Computed values

zinc-blende InP in F-43m, neutral H interstitial, 32-atom cell, In-rich by MACE-MPA-0 (machine-learned potential) -> formation enthalpy 1.04 eV
ScAlO₃ in R3c, (112̄0)-oriented surface, film thickness 5.1 Å by DFT (PBE) -> average nearest-neighbor distance 1.880 Å, geometric slab thickness excluding atomic radii 4.157 Å, min. internuclear distance 1.784 Å
Al₃GaP₄ in P4̄3m, neutral phosphorus-site vacancy, 32-atom supercell, referenced to the pure elements by MACE-MPA-0 (machine-learned potential) -> formation enthalpy 3.22 eV
NbMoS₂Se₂ in P6̄m2 by optB88-vdW (remark: doubtful) -> density of states N(E) averaged over approximately E_F ± 0.4 eV 0.427 states/eV per atom
1T-TiSe₂ in P3̄m1, ultrathin sheet, 1L by r2SCAN meta-GGA -> density of states N(E) averaged over approximately E_F ± 0.2 eV 0.251 states/eV per atom
Ga2AlN3 in P3m1, (11-20) surface, 6.4 Å film by RPBE -> IP 5.59 eV
RuAl in R3̄m, substitutional gallium on the aluminum site, doped at 1 in 16, biaxially strained by -1.5% in the (111) plane by SevenNet-l3i5 (machine-learned potential) -> substitutional energy 0.83 eV
ZrTiN₂ in R3̄m, substitutional vanadium on the titanium site, doped with 25% vanadium by DFT (PBEsol) -> cell length a 3.101 Å, c-axis lattice parameter 15.07 Å, mean dopant–neighbour distance over the 6 closest atoms 2.139 Å, per-atom volume change ΔV/V_0 -0.880 %
InTe in P6̄m2, ultrathin sheet, 2-layer-thick film by DFT (PBEsol) -> IP 5.08 eV
Co₂NiSi₆ in P3̄m1, (101̄0)-oriented surface, film thickness 9.7 Å by DFT-LDA -> electron work function 5.19 eV
TaSiAs in P4/nmm, Nb substituting for Ta, 1 in 8 by r2SCAN meta-GGA -> cell length a 3.504 Å, c-axis lattice parameter 7.877 Å, mean dopant–neighbour distance over the 9 closest atoms 2.695 Å, per-atom volume change ΔV/V_0 0.057 %
TiAl3-type VPt₃ by DFT (PBE) -> density of states N(E) averaged over approximately E_F ± 0.2 eV 0.913 states/eV per atom, average v_F 3.158 10⁵ m/s, DOS spin polarization near E_F 30.45 %, maximum local spin moment 0.624 μ_B [measured: VPt3 (phase not stated): ordered moment = 1 μB (for V, 1.7 K, atomically ordered)]